Computed values

At the HSE06 on r2SCAN geometries level, a Ga atom (neighbours O at 1.82, 1.82 and 1.83 Å; nearest metal Zn at 2.75 Å; 2.15 Å from the defect) with the most spin in its sphere at an O vacancy (charge +1; the missing O was bonded to 1 In, 1 Ga and 1 Zn; nearest metals Zn at 1.7 Å, Ga at 2.1 Å, In at 2.5 Å, Ga at 3.2 Å and Ga at 3.5 Å) in a-InGaZnO$_4$ obtained at a quenching rate of 270 K ps⁻¹ (remark: a learned potential made the glass; this form is never the stable one in HSE06) shows a s-orbital spin population in the atom's PAW sphere of 0.059 electrons, an atomic p spin population (PAW sphere) of 0.091 electrons and a local d spin magnetization in the PAW sphere of 0.016 electrons.